First-principles data

BrClSr (R-3m, no. 166), -1% biaxial strain in the (11-20) plane by r2SCAN+D3(BJ)-ATM → ⟨ε∞⟩ 2.945, orientationally averaged refractive index in the long-wavelength limit 1.716
HIK2Se (P2_1/m, no. 11) by r2SCAN+D3(BJ)-ATM → ⟨ε∞⟩ 2.873, orientationally averaged refractive index in the long-wavelength limit 1.695
strontium orthoplumbate (Sr2PbO4) (Cmce, no. 64), on the lattice of Sr2SnO4 by DFT (r2SCAN) → ⟨ε∞⟩ 4.152, orientationally averaged refractive index in the long-wavelength limit 2.038
magnesium gallate (MgGa2O4) (Cmcm, no. 63) by DFT (PBEsol) → ⟨ε∞⟩ 4.204, orientationally averaged refractive index in the long-wavelength limit 2.050 [experiment: MgGa2O4 (spinel, Fd-3m): refractive index 1.88 (single crystal, at 600 nm, ellipsometry)]
ilmenite-type zinc metagermanate, +1.5% biaxial strain in the (11-20) plane by r2SCAN+D3(BJ) → ⟨ε∞⟩ 4.037, orientationally averaged refractive index in the long-wavelength limit 2.009
GeLiNaSe4Zn (Pc, no. 7) by DFT (r2SCAN) → ⟨ε∞⟩ 5.079, orientationally averaged refractive index in the long-wavelength limit 2.254
NbRb3SeTe3 (R3m, no. 160), +1.2% biaxial strain in the (0001) plane by DFT (PBEsol) (remark: doubtful) → ⟨ε∞⟩ 5.085, orientationally averaged refractive index in the long-wavelength limit 2.255
CsInSe (cesium indium selenide) (C2/m, no. 12) by DFT (PBEsol) (remark: doubtful) → ⟨ε∞⟩ 5.834, orientationally averaged refractive index in the long-wavelength limit 2.415
Ga2In2SSe3 (Pm, no. 6) by r2SCAN+D4 (remark: doubtful) → ⟨ε∞⟩ 6.702, orientationally averaged refractive index in the long-wavelength limit 2.589
Cd2Zn3Se5 (cadmium zinc selenide) (R3m, no. 160), on the lattice of Mg2Zn3Se5 by DFT (PBEsol) (remark: doubtful) → ⟨ε∞⟩ 7.615, orientationally averaged refractive index in the long-wavelength limit 2.760
F2Li2SSeSr2 (P4mm, no. 99) by AM05 → ⟨ε∞⟩ 3.972, orientationally averaged refractive index in the long-wavelength limit 1.993, birefringence (ne − no) -0.118
Rb2PtSe2 (Immm) by DFT (r2SCAN) → ⟨ε∞⟩ 5.360, orientationally averaged refractive index in the long-wavelength limit 2.315
Cl4I2K2S (I4/m, no. 87) by DFT (r2SCAN) → ⟨ε∞⟩ 4.253, orientationally averaged refractive index in the long-wavelength limit 2.062
Lu3InC6N12 (R3) by DFT (r2SCAN) → ⟨ε∞⟩ 3.673, orientationally averaged refractive index in the long-wavelength limit 1.917, birefringence (ne − no) 0.551
zirconium germanate (ZrGeO4) (C222_1, no. 20) by DFT (PBEsol) → ⟨ε∞⟩ 2.379, orientationally averaged refractive index in the long-wavelength limit 1.542
Mg3Zn2Te5 (magnesium zinc telluride) (I-4m2, no. 119), +2.25% uniaxial strain along [001] by DFT (r2SCAN) → ⟨ε∞⟩ 5.977, orientationally averaged refractive index in the long-wavelength limit 2.445
Cl2F4Rb2S (I4/m, no. 87) by DFT (PBEsol) → ⟨ε∞⟩ 2.554, orientationally averaged refractive index in the long-wavelength limit 1.598, birefringence (ne − no) 0.258, frequency of the lowest Γ-point optical mode (negative values denote imaginary frequencies) -27.85 cm^-1
RbSnP (rubidium tin phosphide) (P3m1, no. 156) by DFT (PBEsol) (remark: doubtful) → ⟨ε∞⟩ 9.502, orientationally averaged refractive index in the long-wavelength limit 3.083
BCNa (P6_3/mmc, no. 194), -1.5% biaxial strain in the (0001) plane by DFT (LDA) (remark: doubtful) → ⟨ε∞⟩ 8.644, orientationally averaged refractive index in the long-wavelength limit 2.940
Au4BrClK4Rb2 (I-4m2, no. 119) by DFT (r2SCAN) (remark: doubtful) → ⟨ε∞⟩ 4.574, orientationally averaged refractive index in the long-wavelength limit 2.139
AsBa4Cl2Rh (P2/m, no. 10) by DFT (r2SCAN) → ⟨ε∞⟩ 6.360, orientationally averaged refractive index in the long-wavelength limit 2.522
Cs2I6Po (I4/m, no. 87) by DFT (r2SCAN) → ⟨ε∞⟩ 4.486, orientationally averaged refractive index in the long-wavelength limit 2.118
AsBaBiOSr3 (I4mm, no. 107) by DFT (PBEsol) (remark: doubtful) → ⟨ε∞⟩ 9.300, orientationally averaged refractive index in the long-wavelength limit 3.050
Al4As6BGa (Cm, no. 8) by DFT (r2SCAN) (remark: doubtful) → ⟨ε∞⟩ 9.423, orientationally averaged refractive index in the long-wavelength limit 3.070